{"compound": "beta-GaS", "space_group": "P63/mmc, no. 194", "system": "Cr_Ga, on 1 of 16 sublattice sites", "method": "DFT (LDA)", "net spin magnetisation per cell [Bohr magnetons]": 3, "largest local magnetic moment (spin contribution) [Bohr magnetons]": 2.637}
{"compound": "M-O4TaY", "space_group": "C2/c, no. 15", "system": "Re_Ta, on 1 of 4 sublattice sites", "method": "r2SCAN+rVV10", "net spin magnetisation per cell [Bohr magnetons]": 2, "largest local magnetic moment (spin contribution) [Bohr magnetons]": 0.977}
{"compound": "cubic Li2S", "system": "Zn_Li, on 1 of 32 sublattice sites", "method": "DFT (LDA)", "remark": "doubtful", "net spin magnetisation per cell [Bohr magnetons]": 0.000, "largest local magnetic moment (spin contribution) [Bohr magnetons]": 0.000}
{"compound": "cubic Sc2O3", "space_group": "Ia-3", "system": "Br substituting for O, 1 in 24", "method": "DFT-PBEsol", "net spin magnetisation per cell [Bohr magnetons]": 1, "largest local magnetic moment (spin contribution) [Bohr magnetons]": 0.141}
{"compound": "ordered TiPtGe0.25Si0.75", "space_group": "I-42m, no. 121", "system": "Ti_Pt⁰, cell size N_atoms = 24", "method": "optB86b-vdW", "remark": "doubtful: the moment doesn't fit the electron count, so bands are partly filled on this k-mesh", "net spin magnetisation per cell [Bohr magnetons]": 3.854, "largest local magnetic moment (spin contribution) [Bohr magnetons]": 1.172}
{"compound": "CsCl2", "space_group": "I4/mmm", "system": "neutral Cl vacancy (6-fold site), 30-atom cell", "method": "EV93", "net spin magnetisation per cell [Bohr magnetons]": 1.002, "largest local magnetic moment (spin contribution) [Bohr magnetons]": 0.453}
{"compound": "Br2I2Nb", "space_group": "Immm, no. 71", "system": "S_Br, on 1 of 12 sublattice sites", "method": "r2SCAN+D3(BJ)-ATM", "net spin magnetisation per cell [Bohr magnetons]": 1, "largest local magnetic moment (spin contribution) [Bohr magnetons]": 0.534}
{"compound": "ordered Mg0.125Zn0.875S0.125Se0.875", "space_group": "Cm, no. 8", "system": "Cu_Zn (site 5 of 5), doped with 14.3% copper", "method": "hybrid DFT (HSE06)", "remark": "doubtful", "net spin magnetisation per cell [Bohr magnetons]": 0.000, "largest local magnetic moment (spin contribution) [Bohr magnetons]": 0.000}
{"compound": "CaF5Ti", "space_group": "C2/c, no. 15", "system": "O_F (site 1 of 3), on 1 of 20 sublattice sites", "method": "r2SCAN+rVV10", "net spin magnetisation per cell [Bohr magnetons]": 3, "largest local magnetic moment (spin contribution) [Bohr magnetons]": 0.752}
{"compound": "Ca2FeSbO6", "space_group": "P21/c", "system": "Mn substituting for Fe, 1 in 4", "method": "DFT-PBEsol", "remark": "not the ground state", "net spin magnetisation per cell [Bohr magnetons]": 17, "largest local magnetic moment (spin contribution) [Bohr magnetons]": 3.755}
{"compound": "K3NbO9Ta2", "space_group": "Cmmm, no. 65", "system": "Ti_Nb, on 1 of 4 sublattice sites", "method": "r2SCAN+rVV10", "remark": "doubtful: the moment doesn't fit the electron count, so bands are partly filled on this k-mesh", "net spin magnetisation per cell [Bohr magnetons]": 0.882, "largest local magnetic moment (spin contribution) [Bohr magnetons]": 0.045}
{"compound": "cinnabar (HgS)", "space_group": "P3221", "system": "Ir substituting for Hg, 1 in 12", "method": "DFT-PBEsol", "net spin magnetisation per cell [Bohr magnetons]": 1, "largest local magnetic moment (spin contribution) [Bohr magnetons]": 0.489}
{"compound": "Ag2Cr2O7", "space_group": "P-1, no. 2", "system": "Pb_Ag (5-fold site), on 1 of 8 sublattice sites", "method": "r2SCAN+rVV10", "net spin magnetisation per cell [Bohr magnetons]": 1, "largest local magnetic moment (spin contribution) [Bohr magnetons]": 0.718}
{"compound": "F3Sc", "space_group": "R-3c, no. 167", "system": "v_Sc⁰, cell size N_atoms = 32", "method": "DFT-PBEsol", "net spin magnetisation per cell [Bohr magnetons]": 3, "largest local magnetic moment (spin contribution) [Bohr magnetons]": 0.878}
{"compound": "LiUO3", "space_group": "R3c", "system": "Hg substituting for Li, 1 in 8", "method": "vdW-DF2", "net spin magnetisation per cell [Bohr magnetons]": 7, "largest local magnetic moment (spin contribution) [Bohr magnetons]": 1.028}
{"compound": "BaMnGa3", "space_group": "P4/mmm", "system": "Ge substituting for Ga, 1 in 18", "method": "DFT-PBEsol", "remark": "doubtful", "net spin magnetisation per cell [Bohr magnetons]": 0.000, "largest local magnetic moment (spin contribution) [Bohr magnetons]": 0.964}